Calculated properties

* fully passivated Si(100)-2×1 with one NH2 on each dimer atom along one side of the row and one H on each along the other, band of the symmetric N-H stretch of NH2 bonded to Si (4 modes per cell), 1.2 nm² cell: rev-vdW-DF2 ⟨d⟩ of the stretching bonds 1.024 Å
* α-cristobalite SiO2(101) surface with 4.9 single silanol groups per nm², band of the Hf-O stretch of OH bonded to Hf (mixed with the Zr-O stretch of O bonded to Hf and Zr; one mode per cell) at the reacting site after the step Hf-O-H* + ZrCl4 → Hf-O-ZrCl3* + HCl (earlier: HfCl4 binds at O-H and loses Cl as HCl, then H2O replaces the grafted group's Cl with OH, releasing HCl (three times)), 1.6 nm² cell: rev-vdW-DF2 (remark: the product may have lower forms) ⟨d⟩ of the stretching bonds 1.970 Å